At the r²SCAN level, TmCoGa3 (Pnma) shows a density of 8.72 g/cm³, an energy above competing phases of 21 meV/atom and a states at Fermi level of 0.39 per eV per atom.

At the r²SCAN level, BaAg2As2 (I4/mmm) shows a formation energy of -0.6 eV per atom.

According to HSE, cadmium thiogallate (CdGa2S4) has a calculated least direct gap of 3.37 eV. Experimentally, it has a smallest direct gap of 3.44 eV (direct, optical absorption).

According to r²SCAN, Co3SnB (Pm-3m) has a bulk modulus of 188 GPa.

At the the RPA on formation and cohesion (on r2SCAN's orbitals) level, Li6MoN4 (P42/nmc) shows a cohesive energy by the RPA of 3.86 eV per atom and a formation energy by the RPA of -0.764 eV per atom.

According to r²SCAN, the (10-10) surface of Zr5ZnPb3 (P63/mcm) has a work function of 4.3 eV.

At the r2SCANh level, InAsTe3 (P21/m) shows a formation energy of -0.2 eV per atom.

According to r²SCAN, PbY2F8 (C2/m) has a density of 6.04 g/cm³, an energy above competing phases of 25 meV/atom and a cohesive energy of 5.59 eV/atom.

At the GGA-PBEsol level, half-Heusler YNiBi (F-43m) shows a density of 9.08 g/cm³ and an energy above competing phases of -71 meV/atom.

According to GGA-PBEsol, SrLaAu3 (Cmcm) has a bulk modulus of 64 GPa.

According to HSE, MgHgCd2Se4 (I-42m) has a calculated band gap of 1.6 eV.

According to r²SCAN, ZrTi3As2 (I4mm) has a density of 6.31 g/cm³, an energy above competing phases of 20 meV/atom, a cohesive energy of 5.25 eV/atom and a states at Fermi level of 0.51 per eV per atom.

According to r²SCAN, half-Heusler VCoSb has a relative energy of the ZrBeSi-type form of 143 meV per atom.

At the r²SCAN level, SrCoSi3 (I4mm) shows a formation energy of -0.4 eV per atom.

At the r²SCAN level, ZrTaN3 (Ibca) shows a density of 8.48 g/cm³, an energy above competing phases of -16 meV/atom and a cohesive energy of 7.14 eV/atom.

According to r2SCAN+rVV10, BI3(10-13) surface (P63/m) has a surface energy of 0.1 J/m².

At the r²SCAN level, Cu2O (Pn-3m) shows a formation energy of -0.5 eV per atom. When it is measured, the formation enthalpy is -40.3 kcal/mol (cuprite, 298 K).

According to r2SCAN+U, trirutile Cr2WO6 has a magnetic moment of 0.0 μB per atom.

According to r²SCAN, the (11-22) surface of ThCo2H6 (P6/mmm) has a surface energy of 1.0 J/m².

According to r²SCAN, BaCoN (Pnma) has a largest atomic moment of 1.54 μB and a magnetisation of 0.00 T.

At the HSE level, Rb2Cu2Cl5 (Ima2) shows a volume of 28 Å³ per atom.

At the r²SCAN level, δ-TiN(1 0 0) surface shows a surface energy of 1.5 J/m².

According to r²SCAN, α-Sn (Fd-3m) has a density of 5.57 g/cm³, an energy above competing phases of 0 meV/atom, a cohesive energy of 3.26 eV/atom and a states at Fermi level of 0.01 per eV per atom. In the lab, Sn (Fd-3m) shows a density of 5.8 g/cm³ (α, 293 K) and a cohesive energy of 303 kJ/mol, or 3.14 eV per atom (diamond structure).

At the r²SCAN level, Sc5As4Te (Immm) shows a mass that the first step takes up as H2 of 0.15 %.